Simulation summary

We ran r2SCAN on the (112̄0) ScBC surface in P6₃/mmc (8.7 Å film) and found that its mean nearest-neighbour distance is 1.906 Å, its height difference between the highest and lowest nuclei in the film is 7.850 Å and its closest atom–atom distance is 1.583 Å. We ran LDA on a nanosheet of γ-gallium(II) selenide in R3m (2 layers) and found that its cleavage energy E_cl is 0.15 J m⁻². We ran PBE on the (010) ordered Hf₀.₅Ti₀.₅Si surface in Pmc2₁ (15.4 Å film) and found that its E_surf is 2.34 J m⁻². When C substituting for Ge (site 3 of 4) in SiGe in Pmm2 (1 in 12) is calculated with PBE (remark: doubtful: it includes the strain energy of another functional's geometry), the substitutional energy is 1.62 eV. We ran PBEsol+D3(BJ) on the (112̄0) ordered Mg₀.₅Cd₀.₅Te surface in R3m (11.4 Å film) (remark: doubtful: it includes the strain energy of another functional's geometry) and found that its E_surf is 0.51 J m⁻². We ran PET-OMat-S+D3(BJ) (machine-learned potential) on the (0001) quartz-type germanium oxide surface (7.5 Å film) and found that its E_surf is 1.05 J m⁻². We ran PBEsol0 on CrKSbAsS₇ in P1 and found that its computed band-gap energy is 2.37 eV. We ran PET-OMAD-S (machine-learned potential) on MgCu3 in R-3m (remark: without LO-TO splitting) and found that its highest-frequency Γ mode without LO–TO splitting is 289 cm⁻¹. We ran r2SCAN+D3(BJ) on a sheet of Sn2SSe3 in Pc (1 layer) and found that its E_f is -0.39 eV per atom. We ran HSE06 on GST-124 (GeSb₂Te₄) in R3m and found that its computed band-gap energy is 0.37 eV. We ran HSE06@PBE on a nanosheet of diarsenic trisulfide (As₂S₃) in P2₁/c (2 layers) and found that its ionisation energy is 6.25 eV. We ran r2SCAN+SOC on the (112̄0) W₂TaN₃ surface in P6̄m2 (5.8 Å film) and found that its vacuum work function is 4.63 eV. We ran PBE on the (100) surface of Zr2O2STe in P21 (5.8 Å film) and found that its computed minimum direct band gap is 1.010 eV. We ran PBE on the (112̄0) Cu₃Au surface in R3̄m (6.7 Å film) (remark: doubtful: the k-mesh, or the interpolation on it, may be too coarse) and found that its density of states N(E) averaged over approximately E_F ± 0.2 eV is 0.280 states/eV per atom. We ran GFN1-xTB (tight binding) on Al5GaP3As3 in Cm and found that its bulk modulus B_0 is 68 GPa. We ran PBEsol on ordered Ga₀.₅Al₀.₅N in R3m and found that its mean atomic volume is 10.9 Å3/atom. When In replacing Cd in ordered Zn₀.₇₅Cd₀.₂₅Se in P4̄3m (1 in 4) is calculated with PBE, the length of lattice vector a is 5.887 Å, the average nearest-neighbor distance at the 4-coordinate dopant site is 2.672 Å and the change in cell volume per atom is 1.572 %. We ran PBE on F replacing O in nickel monoxide (NiO) in R3̄m (1 in 14) (remark: doubtful) and found that its total magnetic moment per cell is 0.000 Bohr magnetons and its largest single-site spin moment (m_max) is 1.396 Bohr magnetons. When AlP (cubic, F-43m) is measured, the density is 2.4 g/cm³ (300 K). We ran PBE on 2H-aluminium phosphide and found that its length of lattice vector a is 3.886 Å, its lattice constant c is 6.379 Å, its ρ is 2.307 g/cm³, its mean nearest-neighbour distance is 2.381 Å and its mean bond length at the Al site for 4-fold coordination is 2.384 Å. We ran PBEsol on the (010) Ge₃STe₂ surface in Cm (8.1 Å film) and found that its E_vac − E_CBM is 4.10 eV. When RuHfTi₄C₂N₄ in C2 is calculated with PBE (remark: doubtful: it includes the strain energy of another functional's geometry), the E_mix (ref. Ti₂HfCN₂ and Ti₂RuCN₂, both Imm2) is 41.10 meV per atom. We ran r2SCAN on a neutral N-site vacancy (site 3 of 4) in InSc₅N₆ in P2/m (24-atom cell, from the pure elements) and found that its formation energy E_f is 4.41 eV. We ran PBE on the (112̄0) ordered Hg₀.₅Zn₀.₅S surface in P3m1 (7.9 Å film) and found that its ionisation energy is 5.92 eV. We ran WC on the (112̄0) Al₂SrSi₂ surface in P3̄m1 (12.5 Å film) (remark: doubtful: it includes the strain energy of another functional's geometry) and found that its E_surf is 0.88 J m⁻².